Computed values

Task: estimate the DFT-HSE06 result for Co2CdO3 (space group P3m1, No. 156) (remark: not the ground state).
Answer: shear modulus (Hill average) 29.88 GPa, Young's modulus (Hill average) 83.12 GPa, elastic constant C11 176.3 GPa, elastic constant C12 100.7 GPa, elastic constant C13 92.35 GPa and elastic constant C33 224.4 GPa

Task: estimate the DFT-PBEsol result for RhRbO2 (space group R-3m, No. 166).
Answer: shear modulus (Hill average) 73.08 GPa, Young's modulus (Hill average) 184.3 GPa, elastic constant C11 276.4 GPa, elastic constant C12 77.27 GPa and elastic constant C13 69.93 GPa